Relaxed structures from a DFT study of these cases:
- F on N's site with added H near the interface of Al2O3 on GaN(0001)
- F on N's site near the interface of Al2O3 on GaN(0001)

They can include metastable forms and reference structures, such as a clean host or a free molecule. Learned potentials proposed many of the starting structures, and made any amorphous part.

A periodic cell (Al52FGa75H5N74O79, charge +3), relaxed in r2SCAN:
286
Lattice="11.4785 0 0 -0.4415 11.47 0 -0.3313 -0.3754 23.6772" pbc="T T T"
N 2.544 3.994 0.031
N 7.85 5.495 0.038
N 0.79 10.103 0.028
N 8.731 2.458 0.101
N 10.924 4.79 0.065
N 6.956 8.555 0.149
N 6.536 0.177 0.215
N 0.332 1.695 0.165
N 4.756 6.26 0.154
N 3.906 9.376 0.162
N 1.683 7.083 0.303
N 10.02 7.841 0.288
N 9.147 10.896 0.276
Ga 1.211 5.223 0.476
Ga 2.155 2.18 0.649
Ga 5.158 1.482 0.65
Ga 10.464 3.005 0.719
Ga 7.35 3.735 0.655
Ga 4.329 4.465 0.709
Ga 2.545 10.63 0.714
Ga 8.292 0.735 0.831
Ga 9.557 6.012 0.761
Ga 6.561 6.753 0.754
Ga 3.545 7.595 0.76
Ga 0.285 8.41 0.783
Ga 5.672 9.841 0.797
Ga 10.952 11.353 0.773
Ga 8.665 9.101 0.872
N 2.107 2.186 2.641
N 5.183 1.442 2.654
N 10.495 2.969 2.689
N 7.4 3.731 2.667
N 4.323 4.491 2.69
N 9.592 6.029 2.73
N 6.523 6.793 2.725
N 3.482 7.586 2.734
N 5.652 9.864 2.745
N 2.535 10.616 2.695
N 10.945 11.39 2.727
N 8.284 0.691 2.764
N 0.316 8.375 2.753
N 8.717 9.097 2.803
N 1.231 5.303 2.94
Ga 1.699 7.174 3.015
Ga 3.442 0.923 3.322
Ga 0.345 1.704 3.343
Ga 5.659 3.203 3.319
Ga 2.642 3.881 3.322
Ga 7.818 5.498 3.346
Ga 4.778 6.26 3.341
Ga 6.51 0.192 3.353
Ga 8.711 2.473 3.352
Ga 10.814 4.72 3.362
Ga 10.026 7.806 3.376
Ga 6.949 8.575 3.39
Ga 3.889 9.395 3.352
Ga 0.789 10.159 3.387
Ga 9.171 10.891 3.387
H 1.285 5.333 3.964
N 6.515 0.186 5.304
N 3.425 0.925 5.286
N 0.345 1.702 5.305
N 8.729 2.466 5.31
N 5.634 3.226 5.283
N 2.539 3.977 5.299
N 10.93 4.747 5.328
N 7.854 5.51 5.302
N 4.751 6.277 5.296
F 1.675 7.085 5.326
N 10.058 7.795 5.329
N 6.952 8.582 5.337
N 3.861 9.364 5.306
N 0.785 10.113 5.333
N 9.183 10.878 5.338
Ga 4.324 4.487 5.948
Ga 11.369 -0.057 6.002
Ga 8.281 0.678 5.968
Ga 5.188 1.447 5.952
Ga 2.109 2.151 5.986
Ga 10.471 2.925 5.993
Ga 7.4 3.731 5.958
Ga 9.594 6.019 5.996
Ga 6.557 6.786 5.958
Ga 3.647 7.631 6.02
Ga 8.71 9.104 5.981
Ga 5.654 9.893 5.967
Ga 2.545 10.634 5.993
Ga 1.147 4.964 6.145
Ga 0.171 8.486 6.074
N -0.076 -0.102 7.946
N 8.292 0.661 7.911
N 5.171 1.444 7.889
N 2.093 2.195 7.933
N 10.516 2.947 7.939
N 7.414 3.733 7.899
N 4.31 4.504 7.874
N 9.603 6.014 7.926
N 6.535 6.807 7.89
N 3.419 7.564 7.892
N 0.342 8.306 7.944
N 8.764 9.082 7.919
N 5.627 9.874 7.901
N 2.527 10.622 7.923
N 1.211 5.242 7.992
Ga 5.64 3.22 8.52
Ga 4.778 6.28 8.519
Ga 6.974 8.612 8.535
Ga 6.51 0.201 8.569
Ga 3.427 0.925 8.601
Ga 8.729 2.439 8.561
Ga 2.598 3.948 8.593
Ga 10.863 4.732 8.636
Ga 7.83 5.517 8.581
Ga 1.675 7.055 8.594
Ga 10.041 7.777 8.624
Ga 3.864 9.377 8.568
Ga 9.189 10.875 8.599
Ga 0.343 1.661 8.654
Ga 0.791 10.098 8.652
N 5.632 3.246 10.434
N 4.78 6.316 10.42
N 6.485 0.248 10.504
N 3.397 0.915 10.54
N 8.742 2.445 10.485
N 2.604 3.969 10.521
N 7.812 5.528 10.529
N 1.697 7.024 10.548
N 6.988 8.662 10.454
N 3.851 9.37 10.485
N 9.218 10.882 10.534
N 0.343 1.629 10.63
N 10.873 4.736 10.575
N 10.066 7.748 10.552
N 0.797 10.012 10.591
Ga 1.225 5.211 11.025
Ga 7.394 3.711 11.066
Ga 4.386 4.549 11.092
Ga 6.512 6.867 11.097
Ga 3.491 7.586 11.105
Ga 8.77 9.11 11.12
Ga 5.635 9.923 11.078
Ga 8.277 0.663 11.197
Ga 5.144 1.514 11.183
Ga 2.122 2.198 11.219
Ga 10.473 2.915 11.174
Ga 2.536 10.605 11.233
Ga 9.53 6.017 11.306
Ga 0.336 8.231 11.276
Ga -0.514 11.267 11.332
H 8.307 0.595 12.727
O 1.107 5.035 12.843
O 6.593 7.396 12.849
O 4.765 1.945 12.947
O 7.321 3.35 12.877
O 4.806 4.783 12.914
O 3.899 7.514 12.892
O 9.085 8.966 12.938
O 5.333 10.015 12.88
O 1.83 2.448 13.036
O 10.4 3.007 13.095
O 9.038 6.131 13.144
O -0.244 10.721 13.119
O 2.553 10.822 13.097
O 0.231 7.846 13.156
Al 8.151 7.678 13.69
Al 5.612 3.302 13.755
Al 0.521 3.595 13.802
Al 5.306 8.408 13.82
Al 8.729 2.906 13.909
Al 4.064 6.071 13.915
Al 0.862 6.389 13.951
Al 4.16 10.921 13.952
Al 10.577 9.209 14.1
Al 1.142 11.112 14.35
Al 2.866 2.382 14.498
O 2.463 6.182 14.744
O 8.671 1.331 14.761
O -0.264 5.242 14.841
Al 9.361 5.736 14.921
O 6.972 8.635 14.864
O 5.556 0.488 15.009
O 4.128 3.592 14.985
O 4.265 9.441 14.975
O 5.089 6.866 15.08
O 9.637 7.624 15.112
O 3.08 0.723 15.199
O 6.668 2.985 15.225
O 8.977 4.033 15.193
O 0.706 9.566 15.231
O 9.453 10.267 15.243
O 0.457 0.757 15.254
O 1.388 3.137 15.342
Al 10.173 0.527 15.401
Al 7.042 1.182 15.596
O 7.553 5.967 15.685
Al 7.965 9.66 15.95
Al 6.508 7.336 16.143
Al 7.455 4.241 16.284
Al 4.517 0.854 16.495
Al 2.489 6.529 16.473
Al -0.086 5.171 16.638
O 7.252 11.106 16.57
Al 0.654 2.043 16.652
Al 4.32 3.965 16.712
Al 4.106 9.193 16.664
O 10.339 1.589 16.815
O 0.768 6.694 16.768
O 2.664 8.225 16.863
Al 0.96 8.932 16.866
O 9.782 5.835 17.003
Al 9.589 7.614 17.029
O 7.96 8.297 17.105
O 6.15 1.466 17.211
O 3.798 2.371 17.27
O 5.895 4.54 17.348
O 3.179 5.205 17.42
O 5.344 8.077 17.366
O 10.737 8.891 17.443
O 0.163 3.698 17.541
O 3.997 10.775 17.474
O 8.484 3.849 17.784
Al 9.467 2.45 18.043
Al 7.113 0.362 18.08
O 1.511 1.459 18.174
O 1.535 9.819 18.45
Al 9.051 5.368 18.722
O 8.471 1.163 18.766
Al 3.283 2.304 18.953
O 9.678 7.189 19.045
Al 5.068 7.681 19.067
Al 10.284 9.346 19.099
Al 1.543 -0.035 19.172
Al 5.876 4.633 19.165
O 5.907 10.783 19.263
O -0.626 11.056 19.276
Al 0.321 3.448 19.368
Al 2.908 5.342 19.362
O 4.631 6.012 19.426
O 1.622 6.641 19.425
O 8.698 10.129 19.399
Al 4.098 10.651 19.363
O 10.527 2.223 19.471
O 2.162 3.671 19.468
O 3.741 8.81 19.468
O 3.389 0.59 19.599
O 10.658 4.923 19.603
Al 1.927 8.45 19.639
Al 9.862 0.511 19.681
O 4.812 3.26 19.659
O 7.503 5.212 19.709
Al -0.222 6.686 19.852
O 6.496 8.087 19.948
Al 7.119 9.678 19.862
O 0.093 8.525 20.09
O 1.578 -0.293 21.126
O 6.712 2.032 21.346
O 0.516 3.564 21.332
O 3.01 5.183 21.313
O 3.982 10.625 21.33
O 9.336 0.642 21.418
Al 5.24 2.919 21.517
O 5.786 4.748 21.546
O 2.021 8.621 21.48
Al 3.165 0.446 21.647
O 3.428 2.268 21.556
O 8.91 3.846 21.574
Al 7.571 5.128 21.627
O 10.809 6.353 21.604
O 7.234 9.757 21.64
Al 2.248 3.622 21.732
Al 10.564 4.523 21.745
O 8.011 6.91 21.735
Al 0.463 9.59 21.739
O 4.831 7.636 21.754
O 10.024 9.27 21.767
Al 8.327 2.119 21.883
Al 6.626 8.069 21.875
Al 4.477 5.893 21.952
Al 3.661 8.998 21.964
Al 9.61 7.54 22.128
Al 8.756 10.484 22.125
H -0.026 1.296 22.82
H 6.24 -0.222 22.87
H 1.362 6.806 22.956
N 3.09 0.508 23.64
N 5.263 2.858 23.649

A periodic cell (Al52FGa75H5N74O79, charge +2, net moment 1 μB), relaxed in r2SCAN:
286
Lattice="11.4785 0 0 -0.4415 11.47 0 -0.3313 -0.3754 23.6772" pbc="T T T"
N 2.53 3.996 0.047
N 10.958 4.754 0.04
N 7.823 5.476 0.007
N 8.732 2.467 0.101
N 4.76 6.252 0.148
N 6.921 8.555 0.126
N 6.532 0.177 0.222
N 0.339 1.684 0.171
N 1.716 7.04 0.203
N 3.895 9.373 0.159
N 9.144 10.93 0.244
N 10.029 7.83 0.4
Ga 5.15 1.486 0.66
Ga 2.159 2.193 0.68
Ga 10.477 2.991 0.739
Ga 7.33 3.72 0.662
Ga 4.306 4.46 0.729
Ga 1.214 5.208 0.727
Ga 9.545 5.865 0.697
Ga 0.438 8.4 0.68
Ga 2.555 10.646 0.724
Ga 8.284 0.755 0.837
Ga 6.552 6.745 0.753
Ga 3.527 7.578 0.759
Ga 8.579 9.189 0.801
Ga 5.643 9.845 0.809
Ga 10.958 11.348 0.773
Ga 10.043 7.791 2.565
N 5.18 1.44 2.656
N 2.106 2.202 2.659
N 10.503 2.974 2.701
N 7.39 3.727 2.668
N 4.299 4.489 2.702
N 1.219 5.258 2.709
N 9.604 5.958 2.677
N 6.538 6.786 2.719
N 3.465 7.57 2.713
N 0.383 8.354 2.656
N 8.697 9.114 2.749
N 2.535 10.618 2.7
N 10.947 11.371 2.721
N 8.289 0.691 2.767
N 5.65 9.856 2.751
Ga 1.689 7.048 3.106
Ga 3.429 0.94 3.334
Ga 0.351 1.7 3.347
Ga 5.634 3.211 3.327
Ga 4.771 6.259 3.331
Ga 6.507 0.192 3.359
Ga 8.725 2.485 3.361
Ga 2.55 3.965 3.355
Ga 10.942 4.738 3.385
Ga 7.833 5.491 3.352
Ga 6.95 8.563 3.397
Ga 3.874 9.37 3.358
Ga 0.789 10.126 3.384
Ga 9.179 10.892 3.394
H 10.074 7.836 4.546
F 1.775 7.578 5.048
N 6.519 0.192 5.308
N 3.422 0.926 5.294
N 0.339 1.694 5.308
N 8.731 2.466 5.317
N 5.635 3.228 5.288
N 2.534 3.956 5.311
N 10.926 4.73 5.334
N 7.859 5.512 5.304
N 4.763 6.279 5.291
N 6.962 8.585 5.34
N 3.888 9.375 5.315
N 0.767 10.133 5.336
N 9.177 10.875 5.341
N 10.056 7.802 5.554
Ga 4.299 4.485 5.936
Ga 11.37 -0.054 6.007
Ga 8.28 0.69 5.969
Ga 5.181 1.45 5.95
Ga 2.1 2.176 5.983
Ga 10.492 2.94 5.99
Ga 7.396 3.727 5.957
Ga 9.601 5.951 6.03
Ga 6.555 6.784 5.959
Ga 3.622 7.62 6.008
Ga 8.68 9.139 6.038
Ga 5.651 9.899 5.968
Ga 2.549 10.637 5.983
Ga 1.205 5.176 6.068
Ga 0.267 8.482 6.122
N 8.288 0.658 7.917
N 5.169 1.441 7.892
N 2.09 2.18 7.938
N 10.508 2.936 7.944
N 7.409 3.731 7.903
N 4.305 4.5 7.872
N 6.535 6.806 7.895
N 3.416 7.563 7.896
N 5.626 9.873 7.907
N 2.524 10.617 7.923
N -0.082 -0.109 7.955
N 1.198 5.211 8.028
N 9.599 6 7.954
N 0.352 8.307 7.993
N 8.754 9.087 7.96
Ga 5.631 3.22 8.515
Ga 4.771 6.275 8.511
Ga 6.506 0.2 8.57
Ga 3.423 0.921 8.595
Ga 0.341 1.66 8.65
Ga 8.727 2.438 8.56
Ga 2.578 3.945 8.578
Ga 10.88 4.716 8.636
Ga 7.826 5.512 8.591
Ga 1.674 7.017 8.596
Ga 10.042 7.769 8.633
Ga 6.962 8.608 8.551
Ga 3.858 9.369 8.563
Ga 9.187 10.881 8.616
Ga 0.793 10.1 8.667
N 5.629 3.243 10.436
N 4.776 6.314 10.42
N 6.479 0.247 10.509
N 3.395 0.91 10.541
N 8.736 2.441 10.491
N 2.606 3.959 10.523
N 7.804 5.526 10.541
N 6.979 8.659 10.47
N 3.847 9.368 10.486
N 0.338 1.625 10.633
N 10.864 4.73 10.59
N 1.697 7.018 10.564
N 10.061 7.744 10.563
N 0.794 10.014 10.605
N 9.212 10.883 10.55
Ga 1.223 5.2 11.018
Ga 7.388 3.707 11.066
Ga 4.379 4.546 11.085
Ga 6.503 6.862 11.104
Ga 3.486 7.583 11.102
Ga 8.765 9.108 11.123
Ga 5.626 9.924 11.08
Ga 8.268 0.663 11.204
Ga 5.136 1.514 11.184
Ga 2.119 2.195 11.21
Ga 10.468 2.912 11.175
Ga 2.535 10.602 11.233
Ga 9.527 6.01 11.308
Ga 0.336 8.226 11.274
Ga -0.517 11.269 11.336
H 8.288 0.598 12.735
O 1.107 5.023 12.843
O 7.319 3.349 12.881
O 4.809 4.787 12.912
O 6.586 7.393 12.859
O 3.901 7.52 12.892
O 9.077 8.967 12.944
O 5.326 10.023 12.885
O 4.754 1.948 12.956
O 1.831 2.434 13.034
O 10.401 2.999 13.104
O -0.252 10.719 13.125
O 2.549 10.821 13.1
O 9.031 6.132 13.152
O 0.223 7.844 13.16
Al 8.145 7.677 13.691
Al 5.612 3.308 13.754
Al 0.529 3.582 13.796
Al 5.3 8.415 13.82
Al 8.73 2.911 13.91
Al 4.065 6.074 13.909
Al 0.858 6.382 13.94
Al 4.154 10.932 13.958
Al 10.573 9.206 14.097
Al 1.139 11.11 14.343
Al 2.882 2.378 14.483
O 2.46 6.188 14.733
O 8.671 1.336 14.764
O -0.266 5.249 14.844
Al 9.36 5.741 14.924
O 6.966 8.638 14.868
O 5.563 0.492 15.013
O 4.131 3.599 14.983
O 4.264 9.449 14.979
O 5.08 6.868 15.087
O 9.631 7.63 15.116
O 3.091 0.722 15.196
O 0.46 0.76 15.243
O 6.665 2.991 15.23
O 8.972 4.038 15.196
O 0.705 9.567 15.229
O 9.451 10.27 15.242
O 1.4 3.136 15.337
Al 10.176 0.529 15.391
Al 7.044 1.19 15.599
O 7.549 5.973 15.694
Al 7.962 9.665 15.947
Al 6.502 7.341 16.144
Al 7.452 4.246 16.29
Al 4.521 0.862 16.497
Al 2.493 6.539 16.46
Al 0.659 2.043 16.641
Al -0.087 5.182 16.639
O 7.253 11.11 16.573
Al 4.321 3.974 16.71
Al 4.106 9.202 16.668
O 10.343 1.583 16.807
O 0.772 6.703 16.769
O 2.665 8.232 16.858
Al 0.958 8.928 16.861
O 9.781 5.846 17.001
Al 9.584 7.623 17.028
O 7.958 8.31 17.109
O 6.155 1.472 17.215
O 3.805 2.378 17.267
O 5.896 4.543 17.355
O 3.186 5.223 17.403
O 5.345 8.086 17.368
O 10.734 8.899 17.436
O 0.137 3.694 17.525
O 4.001 10.784 17.476
O 8.488 3.857 17.786
Al 9.49 2.466 18.031
Al 7.123 0.373 18.083
O 1.515 1.448 18.148
O 1.531 9.82 18.444
Al 9.057 5.378 18.72
O 8.487 1.174 18.754
Al 3.285 2.318 18.952
O 9.675 7.21 19.04
Al 5.062 7.684 19.065
Al 10.28 9.346 19.091
Al 1.545 -0.029 19.16
Al 5.872 4.64 19.176
O 5.913 10.791 19.262
O -0.627 11.058 19.267
Al 0.33 3.472 19.363
O 2.16 3.689 19.395
Al 2.898 5.346 19.36
O 4.622 6.017 19.416
O 1.616 6.654 19.431
O 8.703 10.133 19.424
Al 4.1 10.663 19.364
O 10.543 2.235 19.463
O 3.743 8.822 19.454
O 3.391 0.599 19.591
O 10.671 4.949 19.58
Al 1.929 8.458 19.632
Al 9.875 0.532 19.674
O 4.815 3.257 19.656
O 7.507 5.229 19.704
Al -0.234 6.7 19.867
O 6.498 8.084 19.942
Al 7.117 9.677 19.856
O 0.085 8.54 20.096
O 1.574 -0.278 21.11
O 6.718 2.055 21.344
O 0.536 3.576 21.299
O 3.008 5.171 21.303
O 3.979 10.634 21.327
O 9.34 0.657 21.405
O 3.414 2.282 21.545
Al 5.232 2.924 21.519
O 5.784 4.758 21.519
O 2.024 8.642 21.461
Al 3.158 0.461 21.65
O 8.926 3.857 21.563
Al 7.573 5.126 21.614
O 10.785 6.357 21.62
O 7.226 9.758 21.635
O 4.817 7.636 21.736
Al 0.469 9.605 21.721
Al 2.237 3.636 21.814
Al 10.595 4.513 21.788
O 8.014 6.917 21.762
O 10.015 9.247 21.804
Al 8.334 2.136 21.886
Al 6.612 8.068 21.86
Al 4.468 5.89 21.954
Al 3.656 9.007 21.968
Al 8.756 10.493 22.093
Al 9.605 7.531 22.197
H -0.011 1.293 22.826
H 6.234 -0.224 22.877
H 1.417 6.662 22.858
N 3.089 0.516 23.639
N 5.25 2.858 23.644
N 0.475 9.755 23.669

A periodic cell (Al52FGa75H5N74O79, charge +2, net moment 1 μB), relaxed in r2SCAN:
286
Lattice="11.4785 0 0 -0.4415 11.47 0 -0.3313 -0.3754 23.6772" pbc="T T T"
N 2.523 3.99 0.045
N 7.841 5.486 0.02
N 0.785 10.083 0.034
N 8.727 2.452 0.095
N 10.935 4.77 0.072
N 6.947 8.548 0.137
N 6.532 0.168 0.217
N 0.328 1.679 0.175
N 4.745 6.253 0.152
N 3.898 9.365 0.169
N 1.673 7.056 0.266
N 10.026 7.827 0.296
N 9.146 10.893 0.268
Ga 5.152 1.477 0.646
Ga 7.339 3.726 0.646
Ga 2.151 2.185 0.668
Ga 10.462 2.998 0.732
Ga 4.302 4.457 0.721
Ga 1.204 5.202 0.723
Ga 9.559 5.976 0.745
Ga 6.55 6.743 0.746
Ga 2.538 10.623 0.718
Ga 8.289 0.73 0.829
Ga 3.5 7.574 0.761
Ga 0.318 8.366 0.796
Ga 8.657 9.096 0.845
Ga 5.662 9.829 0.799
Ga 10.954 11.335 0.777
N 5.179 1.433 2.647
N 2.103 2.191 2.654
N 10.494 2.96 2.699
N 7.383 3.714 2.656
N 4.295 4.485 2.701
N 1.211 5.226 2.696
N 9.592 5.977 2.701
N 6.526 6.782 2.717
N 3.447 7.562 2.728
N 5.638 9.852 2.748
N 2.529 10.612 2.699
N 10.948 11.363 2.732
N 8.282 0.685 2.763
N 0.33 8.316 2.788
N 8.696 9.102 2.772
Ga 1.677 7.012 3.098
Ga 6.503 0.184 3.345
Ga 3.431 0.934 3.311
Ga 0.347 1.692 3.337
Ga 8.716 2.477 3.344
Ga 5.632 3.204 3.308
Ga 2.547 3.954 3.331
Ga 10.922 4.732 3.34
Ga 7.822 5.474 3.327
Ga 4.768 6.257 3.327
Ga 9.984 7.773 3.255
Ga 3.865 9.365 3.334
Ga 6.941 8.565 3.382
Ga 0.79 10.117 3.388
Ga 9.172 10.884 3.377
F 1.982 6.659 5.1
N 9.859 7.709 5.22
N 6.522 0.183 5.302
N 3.452 0.954 5.28
N 0.345 1.714 5.306
N 8.734 2.464 5.309
N 5.636 3.221 5.276
N 2.55 3.944 5.305
N 10.937 4.757 5.312
N 7.825 5.474 5.287
N 4.788 6.276 5.295
N 6.966 8.583 5.334
N 3.865 9.364 5.303
N 0.813 10.231 5.342
N 9.193 10.88 5.335
H 10.882 7.713 5.359
Ga 5.204 1.457 5.944
Ga 7.389 3.712 5.947
Ga 4.321 4.485 5.925
Ga 6.566 6.78 5.944
Ga 11.364 -0.03 6.014
Ga 8.288 0.68 5.957
Ga 2.113 2.165 5.975
Ga 10.484 2.945 5.973
Ga 9.548 5.941 5.978
Ga 3.65 7.611 6.001
Ga 8.723 9.12 5.979
Ga 5.663 9.886 5.954
Ga 2.607 10.699 5.982
Ga 1.183 5.027 6.052
Ga 0.731 8.61 6.278
N 8.298 0.669 7.907
N 5.18 1.452 7.887
N 2.098 2.204 7.933
N 10.519 2.966 7.929
N 7.418 3.74 7.894
N 4.316 4.513 7.862
N 9.608 6.028 7.909
N 6.546 6.815 7.884
N 3.422 7.573 7.891
N 8.771 9.096 7.914
N 5.631 9.88 7.895
N 2.533 10.637 7.927
N -0.075 -0.076 7.963
N 1.219 5.271 7.95
N 0.356 8.369 8.092
Ga 8.737 2.452 8.549
Ga 5.643 3.232 8.51
Ga 4.788 6.285 8.506
Ga 6.979 8.618 8.524
Ga 6.517 0.207 8.561
Ga 3.436 0.948 8.601
Ga 2.591 3.97 8.565
Ga 10.887 4.752 8.606
Ga 7.838 5.523 8.573
Ga 1.69 7.048 8.628
Ga 10.037 7.791 8.615
Ga 3.87 9.384 8.565
Ga 9.194 10.888 8.601
Ga 0.346 1.692 8.651
Ga 0.798 10.173 8.724
N 5.636 3.259 10.426
N 4.787 6.327 10.412
N 6.995 8.671 10.446
N 6.491 0.254 10.498
N 3.404 0.93 10.543
N 8.745 2.456 10.478
N 2.605 3.981 10.507
N 7.82 5.537 10.522
N 3.855 9.38 10.486
N 9.224 10.892 10.538
N 0.347 1.647 10.633
N 10.88 4.751 10.558
N 1.707 7.03 10.576
N 10.069 7.756 10.551
N 0.808 10.044 10.64
Ga 1.228 5.215 11.029
Ga 7.396 3.721 11.059
Ga 4.386 4.559 11.082
Ga 6.52 6.874 11.087
Ga 3.502 7.594 11.108
Ga 8.774 9.118 11.118
Ga 5.642 9.929 11.072
Ga 8.28 0.676 11.19
Ga 5.155 1.526 11.176
Ga 2.128 2.216 11.22
Ga 10.474 2.934 11.163
Ga 2.554 10.623 11.249
Ga 9.536 6.025 11.3
Ga 0.339 8.243 11.28
Ga -0.077 -0.177 11.351
H 8.307 0.617 12.72
O 1.099 5.039 12.845
O 6.601 7.398 12.84
O 4.788 1.946 12.938
O 7.32 3.368 12.872
O 4.791 4.788 12.909
O 3.902 7.517 12.894
O 9.085 8.973 12.935
O 5.341 10.01 12.877
O 1.834 2.462 13.043
O 10.394 3.013 13.086
O 9.042 6.135 13.14
O -0.251 10.734 13.13
O 2.563 10.835 13.111
O 0.23 7.858 13.164
Al 5.607 3.31 13.75
Al 8.156 7.681 13.686
Al 0.508 3.603 13.805
Al 5.313 8.398 13.82
Al 8.723 2.908 13.9
Al 4.05 6.072 13.919
Al 0.848 6.391 13.955
Al 4.175 10.909 13.95
Al 10.575 9.216 14.102
Al 1.141 11.137 14.35
Al 2.845 2.402 14.524
O 2.449 6.196 14.747
O 8.659 1.332 14.752
O -0.277 5.237 14.835
Al 9.351 5.737 14.925
O 6.971 8.633 14.86
O 5.541 0.49 15.011
O 4.123 3.603 14.985
O 4.27 9.435 14.976
O 5.093 6.865 15.069
O 9.641 7.63 15.106
O 3.054 0.743 15.216
O 0.435 0.778 15.228
O 6.661 2.986 15.22
O 8.975 4.028 15.189
O 0.707 9.598 15.235
O 9.444 10.262 15.239
Al 10.156 0.521 15.391
O 1.37 3.15 15.352
Al 7.03 1.184 15.596
O 7.543 5.96 15.665
Al 7.958 9.657 15.953
Al 6.507 7.331 16.139
Al 7.453 4.237 16.285
Al 4.504 0.855 16.5
Al 2.456 6.522 16.486
Al -0.118 5.132 16.639
O 7.245 11.107 16.567
Al 0.632 2.021 16.652
Al 4.325 3.972 16.717
Al 4.091 9.184 16.665
O 10.321 1.532 16.828
O 0.751 6.626 16.807
O 2.631 8.229 16.849
Al 0.965 9.009 16.881
O 9.755 5.836 16.977
Al 9.602 7.618 17.029
O 7.961 8.288 17.095
O 6.144 1.464 17.209
O 3.797 2.376 17.268
O 5.902 4.539 17.352
O 3.195 5.216 17.409
O 5.335 8.07 17.358
O 10.745 8.906 17.438
O 0.085 3.638 17.521
O 3.985 10.772 17.466
O 8.486 3.842 17.776
Al 9.494 2.458 18.041
Al 7.117 0.372 18.083
O 1.508 1.428 18.146
O 1.54 9.835 18.46
Al 9.05 5.37 18.707
O 8.471 1.178 18.767
Al 3.272 2.313 18.953
O 9.681 7.215 19.019
Al 5.062 7.679 19.064
Al 10.269 9.326 19.108
Al 1.531 -0.03 19.187
Al 5.874 4.636 19.178
O 5.899 10.792 19.258
O -0.635 11.04 19.289
Al 0.309 3.467 19.373
O 2.14 3.68 19.39
Al 2.907 5.331 19.365
O 4.629 6.012 19.419
O 1.638 6.644 19.432
O 3.738 8.813 19.444
O 8.682 10.129 19.379
Al 4.087 10.655 19.361
O 10.538 2.215 19.48
O 10.676 4.95 19.513
O 3.382 0.595 19.598
Al 1.929 8.448 19.643
Al 9.858 0.511 19.676
O 4.801 3.262 19.654
O 7.51 5.216 19.699
Al -0.217 6.677 19.835
O 6.492 8.09 19.938
Al 7.107 9.684 19.86
O 0.097 8.516 20.085
O 1.57 -0.292 21.132
O 6.711 2.056 21.339
O 0.52 3.59 21.305
O 3.016 5.156 21.301
O 3.974 10.624 21.326
O 9.325 0.637 21.41
O 3.405 2.276 21.545
Al 5.226 2.925 21.519
O 5.787 4.756 21.524
O 2.025 8.632 21.472
O 8.93 3.849 21.562
Al 7.579 5.125 21.623
O 10.789 6.332 21.579
O 7.229 9.756 21.635
Al 3.155 0.452 21.655
O 8.011 6.912 21.728
O 4.821 7.634 21.741
Al 0.463 9.584 21.747
Al 2.228 3.633 21.813
Al 10.585 4.512 21.841
O 10.017 9.261 21.755
Al 8.329 2.126 21.878
Al 6.62 8.064 21.869
Al 4.468 5.888 21.956
Al 3.657 8.999 21.979
Al 9.614 7.527 22.135
Al 8.754 10.481 22.12
H -0.025 1.281 22.83
H 6.237 -0.236 22.872
H 1.331 6.722 22.92
N 3.083 0.503 23.641
N 5.249 2.856 23.641
